Simulation summary

Task: estimate the r²SCAN+rVV10 result for a surface Mo atom (bonded to 10 Mo, and to C of the adsorbate; level with the adsorbate-free surface's top heavy atom; one of 2 alike) beside the adsorbed product of the step OMe* → O* + CH3* (earlier: OMe is adsorbed alone) on clean (110) surface of molybdenum (coverage 0.89 × 10¹⁴ cm⁻²) (remark: the product may have lower forms).
Answer: length of the shortest molybdenum–molybdenum bond 2.64 Å, maximum Mo–Mo bond length 3.16 Å and r(Mo_surf–C_ads) 2.45 Å